Computed values

When Pd_2/θ-TaN(0001)-Ta (clean surface, Ta-terminated) (lowest-energy structure lying parallel to the surface) is calculated with GGA-PBEsol, the shortest Pd-Pd distance in the cluster is 2.95 Å, the min. distance to a surface tantalum atom is 2.58 Å, the cluster charge by Bader (QTAIM) partitioning is -1.34 e, the total Hirshfeld spin moment of the cluster is 0.0 μ_B and the E_adh, frozen free-cluster reference (positive = bound) is 9.86 eV.
When a 3-atom Pd cluster on bare TiN(111), ending in Ti (lowest flat-lying form) is calculated with GGA-PBEsol (remark: includes a change of the slab's own moment; the slab's magnetism may be an artefact), the shortest Pd-Pd distance in the cluster is 2.85 Å, the min. distance to a surface titanium atom is 2.54 Å, the cluster charge by Bader (QTAIM) partitioning is -2.45 e, the total Hirshfeld spin moment of the cluster is 0.0 μ_B and the E_adh, frozen free-cluster reference (positive = bound) is 12.14 eV.